Computed values

According to r²SCAN, a neutral N vacancy in Ca4N2S in Cmcm, No. 63 (nitrogen-rich environment) has a defect formation energy of 2.82 eV.
According to r²SCAN, a neutral Ni vacancy in Ni2GeSi in P21/m (Ni-rich) has a defect formation energy of 1.66 eV.
According to r²SCAN, a neutral N vacancy in HfZr5N3 in Cmmm (N-rich) has a defect formation energy of 4.16 eV.
According to r²SCAN, a neutral O vacancy in Ba3Zr2O7 in I4/mmm, No. 139 (oxygen-rich environment) has a defect formation energy of 6.65 eV.